Calculated properties

[PBEsol] tetragonal KLaO6Zr2 (P4/mmm): electron effective mass m* = 0.56 m₀
[PET-OMAD-S (machine-learned potential)] orthorhombic BeCdSe2 (Pmc21): E_f = -0.64 eV/atom
[r²SCAN] orthorhombic PbPt3Si2Ti3 (Imm2): volume per atom = 18.1 Å^3/atom
[r²SCAN+D3(BJ)] Cd5S2Se2Te (R3m): calculated E_g = 0.37 eV
[PBEsol] trigonal SSn6Te5 (P-3m1), -4.5% (10-10) biaxial strain (remark: doubtful): E_strain = 27.39 meV/atom
[PET-OMat-S (machine-learned potential)] cubic AgHfZn2 (Fm-3m): v_L (polycrystal) = 3.894 km s⁻¹, polycrystalline transverse sound velocity = 1.921 km s⁻¹, Debye temperature from elastic constants = 250.6 K
[HSE06] Co3InAl2 (P4/mmm): calculated E_g = 0.00 eV
[PET-MAD-S 1.6 (machine-learned potential)] rock-salt titanium carbide, +2% uniaxial deformation along [111], cell otherwise fixed: E_strain = 5.877 meV/atom, uniaxial stress (tension positive) = 9.247 GPa